Simulation summary

crystal & space group & case & theory & surface energy σ [J/m^2] \\
\hline
SnZr$_{2}$La & Cmcm, No. 63 & (001) surface plane, 6.6-Å-thick slab & PET-OMat-S (machine-learned potential) & 1.2 \\
GaNiTlF$_{6}$ & P312, No. 149 & (11-20) surface plane, 7.8-Å-thick slab & r²SCAN & 0.5 \\